Calculated properties

RPBE on r2SCAN+rVV10 geometries predicts that a lone Cr atom on free-standing graphene with a triangular tetravacancy (central C and its three neighbours missing) singly H-terminated at its 6 rim sites (remark: not checked against measurements; a lower path may be missing; may not be converged; leaving the opening costs more) has a penetration barrier through the sheet from the landing site of 0.33 eV.

rev-vdW-DF2 on r2SCAN+rVV10 geometries predicts that Na single atom + V_S(top) + V_S(bottom), nearest pair, in free-standing 1T-SnS2 monolayer (remark: not checked against measurements) has a penetration barrier through the sheet from the landing site of 1.34 eV.

r2SCAN+rVV10 gives one Zn atom on free-standing monolayer 1H-MoSe2 with a vacancy of one Mo and three of its Se neighbours (cut from the upper face) (remark: not checked against measurements; leaving the opening costs more) a ΔE‡ for downward passage through the sheet, relative to the landing site on the upper face of 0.19 eV and a bottom-to-top penetration barrier (Eb) from the as-landed adsorbed state of 0.07 eV.

RPBE on r2SCAN+rVV10 geometries gives Li adatom on a free-standing 1H-WS2 monolayer with two neighbouring V_S2 column vacancies, top and bottom S missing in each (remark: not checked against measurements; the top is a crossing of two electronic states) a penetration barrier through the sheet from the landing site of 3.28 eV.

HSE06+rVV10 on r2SCAN+rVV10 geometries gives one Cu atom on free-standing graphene with a divacancy whose 4 rim atoms are replaced by O (remark: not checked against measurements) a penetration barrier through the sheet from the landing site of 0.51 eV.

rev-vdW-DF2 on r2SCAN+rVV10 geometries gives one Al atom on free-standing monolayer 1H-MoS2 with one S vacancy in the upper face, at 6% biaxial tension (remark: not checked against measurements; from below, a trap on the path costs more to leave; assumes that the spin changes freely) a ΔE‡ for downward passage through the sheet, relative to the landing site on the upper face of 2.68 eV and a bottom-to-top penetration barrier (Eb) from the as-landed adsorbed state of 1.50 eV.

HSE06+rVV10 on r2SCAN+rVV10 geometries predicts that single Mo atom on freestanding monolayer 1H-MoS2 with an O_S substitutional defect in the upper face (remark: not checked against measurements; a trap on the path costs more to leave; from below, a trap on the path costs more to leave; assumes that the spin changes freely) has a ΔE‡ for downward passage through the sheet, relative to the landing site on the upper face of 1.78 eV and a bottom-to-top penetration barrier (Eb) from the as-landed adsorbed state of 1.66 eV.

rev-vdW-DF2 on r2SCAN+rVV10 geometries gives one Pd atom on free-standing graphene with a six-atom hole (one ring) whose 6 rim atoms each carry one H (remark: not checked against measurements) a penetration barrier through the sheet from the landing site of 0.81 eV.

rev-vdW-DF2 on r2SCAN+rVV10 geometries predicts that one Ca atom on defect-free freestanding single-layer 1T-SnS2 (remark: not checked against measurements; a trap on the path costs more to leave) has a penetration barrier through the sheet from the landing site of 1.87 eV.

rev-vdW-DF2 predicts that one Cs atom on free-standing monolayer 1H-TaS2 with one Ta vacancy (remark: not checked against measurements) has a penetration barrier through the sheet from the landing site of 4.74 eV.

RPBE on r2SCAN+rVV10 geometries predicts that Bi adatom on a free-standing 1T-ZrS2 monolayer containing a single top-layer S vacancy (remark: not checked against measurements; may not be converged) has a ΔE‡ for downward passage through the sheet, relative to the landing site on the upper face of 3.37 eV and a bottom-to-top penetration barrier (Eb) from the as-landed adsorbed state of 3.37 eV.

rev-vdW-DF2 on r2SCAN+rVV10 geometries predicts that one Zn atom on freestanding graphene with a single C vacancy surrounded by 3 substitutional N atoms in place of its rim atoms (remark: not checked against measurements; leaving the opening costs more) has a penetration barrier through the sheet from the landing site of 1.31 eV.

RPBE on r2SCAN+rVV10 geometries gives one Rh atom on a perfect InSe monolayer without a substrate (remark: not checked against measurements; a trap on the path costs more to leave) a penetration barrier through the sheet from the landing site of 0.61 eV.

r2SCAN+rVV10 gives Mo adatom on a free-standing 1T-ZrS2 monolayer containing a single top-layer S vacancy (remark: not checked against measurements; the top is a crossing of two electronic states; assumes that the spin changes freely) a ΔE‡ for downward passage through the sheet, relative to the landing site on the upper face of 1.88 eV and a bottom-to-top penetration barrier (Eb) from the as-landed adsorbed state of 2.67 eV.

RPBE on r2SCAN+rVV10 geometries gives one In atom on free-standing pristine monolayer 1T-ZrS2 (remark: not checked against measurements; may not be converged) a penetration barrier through the sheet from the landing site of 4.77 eV.

r2SCAN+rVV10 predicts that one Bi atom on a free-standing trigonal-prismatic (1H) WS2 monolayer missing two adjacent S atoms from its upper face (remark: not checked against measurements) has a ΔE‡ for downward passage through the sheet, relative to the landing site on the upper face of 7.89 eV and a bottom-to-top penetration barrier (Eb) from the as-landed adsorbed state of 5.41 eV.

HSE06+rVV10 on r2SCAN+rVV10 geometries predicts that free-standing defect-free graphene with one Mn adatom, at 4% biaxial tensile strain (remark: not checked against measurements; assumes that the spin changes freely) has a penetration barrier through the sheet from the landing site of 5.96 eV.

HSE06+rVV10 on r2SCAN+rVV10 geometries predicts that Au adatom on freestanding pristine h-BN monolayer, biaxially stretched by 4% (remark: not checked against measurements) has a penetration barrier through the sheet from the landing site of 7.18 eV.

r2SCAN+rVV10 predicts that one Re atom on free-standing pristine monolayer 1T-ZrS2 (remark: not checked against measurements) has a penetration barrier through the sheet from the landing site of 1.77 eV.

RPBE on r2SCAN+rVV10 geometries gives Ru adatom on free-standing single-layer 1T-PtSe2 with a V_Pt monovacancy (remark: not checked against measurements; a trap on the path costs more to leave; from below, a trap on the path costs more to leave; assumes that the spin changes freely) a ΔE‡ for downward passage through the sheet, relative to the landing site on the upper face of 1.16 eV and a bottom-to-top penetration barrier (Eb) from the as-landed adsorbed state of 3.50 eV.

RPBE on r2SCAN+rVV10 geometries predicts that one Au atom on suspended single-layer 1H-WS2 with a vacancy cluster of one W plus three nearest-neighbour S atoms, cut from the top face (remark: not checked against measurements; from below, a trap on the path costs more to leave; leaving the opening costs more) has a ΔE‡ for downward passage through the sheet, relative to the landing site on the upper face of 0.42 eV and a bottom-to-top penetration barrier (Eb) from the as-landed adsorbed state of 0.32 eV.

RPBE on r2SCAN+rVV10 geometries predicts that one bismuth atom on free-standing monolayer 1H-WSe2 with one tungsten vacancy (remark: not checked against measurements; a trap on the path costs more to leave; from below, a trap on the path costs more to leave; assumes that the spin changes freely; leaving the opening costs more) has a ΔE‡ for downward passage through the sheet, relative to the landing site on the upper face of 1.44 eV and a bottom-to-top penetration barrier (Eb) from the as-landed adsorbed state of 1.44 eV.

r2SCAN+rVV10 gives single Pd atom on freestanding pristine monolayer MoSe2 in the 1H phase (remark: not checked against measurements) a penetration barrier through the sheet from the landing site of 3.34 eV.

rev-vdW-DF2 on r2SCAN+rVV10 geometries gives Sb single atom + V_Te(top) in free-standing 1H-MoTe2 monolayer (remark: not checked against measurements) a ΔE‡ for downward passage through the sheet, relative to the landing site on the upper face of 5.36 eV and a bottom-to-top penetration barrier (Eb) from the as-landed adsorbed state of 1.44 eV.

HSE06+rVV10 on r2SCAN+rVV10 geometries gives single Zn atom on freestanding pristine monolayer MoTe2 in the 1H phase (remark: not checked against measurements) a penetration barrier through the sheet from the landing site of 1.85 eV.

rev-vdW-DF2 on r2SCAN+rVV10 geometries predicts that one Ag atom on free-standing single-layer 1H-MoS2 with 2 S vacancies at nearest separation across the two faces, at +6% (tensile) biaxial strain (remark: not checked against measurements; leaving the opening costs more) has a penetration barrier through the sheet from the landing site of 1.30 eV.

rev-vdW-DF2 on r2SCAN+rVV10 geometries gives single Zn atom on freestanding monolayer 1H-MoS2 with an O_S substitutional defect in the upper face (remark: not checked against measurements) a ΔE‡ for downward passage through the sheet, relative to the landing site on the upper face of 5.61 eV and a bottom-to-top penetration barrier (Eb) from the as-landed adsorbed state of 5.49 eV.

RPBE on r2SCAN+rVV10 geometries predicts that one W atom on free-standing monolayer 1H-MoS2 with two S vacancies, one in each face and as close as they can be, at 4% biaxial tension (remark: not checked against measurements; assumes that the spin changes freely) has a penetration barrier through the sheet from the landing site of 2.07 eV.

HSE06+rVV10 on r2SCAN+rVV10 geometries gives one Ru atom on free-standing pristine monolayer 1H-WSe2, at 6% biaxial tension (remark: not checked against measurements; a trap on the path costs more to leave) a penetration barrier through the sheet from the landing site of 0.14 eV.

r2SCAN+rVV10 predicts that one Pb atom on defect-free freestanding single-layer 1T-TiS2 (remark: not checked against measurements) has a penetration barrier through the sheet from the landing site of 5.05 eV.

r2SCAN+rVV10 gives single Al atom on freestanding pristine monolayer WSe2 in the 1H phase (remark: not checked against measurements) a penetration barrier through the sheet from the landing site of 2.29 eV.

HSE06+rVV10 on r2SCAN+rVV10 geometries predicts that single Na atom on free-standing ML h-BN with an B-rich 5-7 tilt grain boundary (B-B bonds, misorientation 21.8°) (remark: not checked against measurements) has a ΔE‡ for downward passage through the sheet, relative to the landing site on the upper face of 6.12 eV and a bottom-to-top penetration barrier (Eb) from the as-landed adsorbed state of 6.00 eV.